Computed values

Within scalar-relativistic MP2, an isolated pair of neutral Na and Cr atoms (lowest electronic state found, relative to the separate atoms) (remark: not checked against measurements) is found to have a V(r = 0.45 Å) of 769.3 eV, a V(r = 0.5 Å) of 555.9 eV, a V(r = 0.6 Å) of 313.0 eV, a V(r = 0.7 Å) of 194.3 eV, a V(r = 0.8 Å) of 129.4 eV and a V(r = 0.9 Å) of 87.23 eV.

Within scalar-relativistic LDA, a single gas-phase pair of neutral Cs and Ir atoms (lowest potential curve found, separated-atom asymptote set to zero) (remark: not checked against measurements) is found to have a V(r = 0.4 Å) of 8869.8 eV, a V(r = 0.45 Å) of 6174.9 eV, a V(r = 0.5 Å) of 4453.7 eV, a V(r = 0.6 Å) of 2473.8 eV, a V(r = 0.7 Å) of 1424.3 eV and a V(r = 0.8 Å) of 849.9 eV.